* monoclinic ordered Si$_{0.5}$Ge$_{0.25}$Sn$_{0.25}$ (space group P2/m), biaxially strained by +0.5% in the (010) plane: DFT (PBEsol) volume per atom 24.1 A^3/atom
* tetragonal GdNi$_{2}$P$_{2}$ (space group I4/mmm): DFT (PBEsol) volume per atom 13.8 A^3/atom